* NbWIr6 (space group P-6m2): rMS-RPBEl volume 14 Å³/atom